S5 Sc5 Se1 (C2/m), S–Se antisite pair, charge: 0 by DFT (r2SCAN) => formation energy of a close antisite pair -0.30 eV
ordered Sr0.8Ca0.2O (I4/m), Ca–Sr antisite pair, charge: 0 by DFT (r2SCAN) => formation energy of a close antisite pair 0.00 eV
lanthanum nickel silicide (LaNi2Si) (R-3m), Ni–Si antisite pair, charge: 0 by DFT (r2SCAN) => formation energy of a close antisite pair 1.51 eV
Nb2Se (C2/m), Nb and Se on each other's sites, charge: 0 by DFT (r2SCAN) => formation energy of a close antisite pair 3.24 eV
Si(CN2)2 (Pn-3m), C and N on each other's sites, charge: 0 by DFT (r2SCAN) => formation energy of a close antisite pair 2.87 eV
ThCr2Si2-type SrRh2As2, As–Rh antisite pair, charge: 0 by DFT (r2SCAN) => formation energy of a close antisite pair 1.44 eV
6H-ZnS, S–Zn antisite pair, charge: 0 by DFT (r2SCAN) (remark: ends as another defect, in which an exchanged atom lies far from the site that it was given) => formation energy of a close antisite pair 7.63 eV
Bi2Ge2Te5 (R3m), Bi and Ge on each other's sites, charge: 0 by r²SCAN+rVV10 => formation energy of a close antisite pair -0.34 eV
LaNiIn intermetallic (P-62m), In–Ni antisite pair, charge: 0 by DFT (r2SCAN) => formation energy of a close antisite pair 1.21 eV
C1 N2 Y6 (C2/m), C–N antisite pair, charge: 0 by r²SCAN+rVV10 => formation energy of a close antisite pair -0.07 eV
ZnMo2O4 (Fd-3m), Mo and Zn on each other's sites, charge: 0 by r²SCAN+U => formation energy of a close antisite pair 2.24 eV
Bi1 S6 Sb3 (P21/m), Bi–Sb antisite pair, charge: 0 by r²SCAN+rVV10 => formation energy of a close antisite pair 0.14 eV
MoSi2-type Ti2Pd (I4/mmm), Pd–Ti antisite pair, charge: 0 by DFT (r2SCAN) => formation energy of a close antisite pair 1.52 eV
U2Co3Si (P63/mmc), Co and Si on each other's sites, charge: 0 by DFT (r2SCAN) => formation energy of a close antisite pair 2.16 eV
calcium silver phosphide (CaAgP) (P-62m), Ag–Ca antisite pair, charge: 0 by DFT (r2SCAN) => formation energy of a close antisite pair 1.96 eV
calcium ruthenium oxide (Ca4Ru2O9) (P21/c), Ca–Ru antisite pair, charge: 0 by DFT (r2SCAN) => formation energy of a close antisite pair 2.74 eV